Calculated properties

r2SCAN predicts that N on B's site in BN [F-43m] (charge 0, C3v symmetry, atom: the defect's N, with 3 N as neighbours) has an on-site IFC along the stiffest principal axis (rest of the lattice fixed) of 49.5 eV/Å², a middle eigenvalue of the on-site force-constant matrix with all other atoms held fixed of 48.7 eV/Å² and a lowest eigenvalue of the single-atom Hessian (all other atoms frozen) of 13.6 eV/Å². r2SCAN+rVV10 predicts that the reaction Zr-O-H* + InMe3 → Zr-O-InMe2* + CH4 (next cycle's ligand exchange; following O-H* + ZrCl4 → O-ZrCl3* + HCl and then O-ZrCl3* + H2O → O-ZrCl2(OH)* + HCl and then O-ZrCl2(OH)* + H2O → O-ZrCl(OH)2* + HCl and then O-ZrCl(OH)2* + H2O → O-Zr(OH)3* + HCl; the grafted Zr is bonded to one O and one OH of the surface) on α-cristobalite SiO2(101) with 4.9 single silanols per nm² (1.63 nm² cell) has a TS bond length of the new H-C bond of 1.52 Å, a TS bond length of the new In-O bond of 3.16 Å, a TS bond length of the scissile O-H bond of 1.13 Å, a TS bond length of the scissile In-C bond of 2.38 Å and a lower bound on the imaginary frequency of the transition state of 595 1/cm. HSE06 predicts that the point defect B_i in galena (PbS) [Fm-3m] (with the pure elements as reservoirs) (remark: a lower state may be missing; not checked against measurements) has a formation energy with the Fermi level at midgap of 1.67 eV, an energetically most favorable charge state, Fermi level halfway between VBM and CBM of 3 e, a defect formation energy at the valence band maximum (q = +3) of 0.46 eV and a defect formation energy at the valence band maximum (q = +1) of 2.01 eV. r2SCAN on HSE06 geometries predicts that a H_i-Al_Si pair in zircon-type HfSiO4 (charge +1, spin 1/2, about C1 symmetry, nucleus: O with 1 Si at 1.63 Å and 2 Hf at 2.12 to 2.33 Å, 2.67 Å from the atom with the most spin) (remark: in a test radical the isotropic part was over 25% off the all-electron value) has an a_iso(¹⁷O) of -11.8 MHz and an anisotropic ¹⁷O hyperfine coupling constant b (A∥ = a + 2b) of -12.9 MHz. CCSD(T)//ωB97X-D3(BJ) gives the gas-phase protolysis In(CH3)3 + CH3CH2OH → In(CH3CH2O)(CH3)2 + CH4 a reaction enthalpy ΔHr (298 K) of -75.5 kJ/mol. ωB97M-V/SMD//B3LYP-D4 predicts that the wet-etch step in which aqueous F⁻ breaks the Si-O bond of the SiO2 cluster model Si(OH)2F-OSi(OH)3 (no further explicit waters, etchant at 1 mol/L, associative path) (remark: this method missed its lab check; the change with temperature is unreliable; with so few waters the barrier may be far off) has a Gibbs free energy barrier at 80 °C (largest rise from the reactants or any preceding minimum) of 68.2 kJ/mol and a log10 of the per-bond transition state theory rate in s⁻¹ at 80 °C in 1 M etchant of 2.8. HSE06 on r2SCAN geometries predicts that an O atom (bonded to 3 In; 3.00 Å from the defect) at an O vacancy (charge +2; the missing O was bonded to 4 In; nearest metals In at 2.4 Å, In at 2.4 Å, In at 2.5 Å, In at 2.6 Å and Zn at 3.7 Å) in amorphous In-Zn oxide (In:Zn = 5:1) (remark: such values missed their lab check; a learned potential made the glass) has a C_Q (e²qQ/h) of ¹⁷O of 5.51 MHz. HISS predicts that the point defect Pd_Ga in GaP (net spin 3 μB at charge 0 and 2 μB at charge -1) (remark: the spin is unsure; from an extrapolated curve; such barriers missed their lab check, and real ones can be far lower) has a classical hole-capture energy barrier from the crossing of the configuration-coordinate curves, initial charge -1 of 0.61 eV.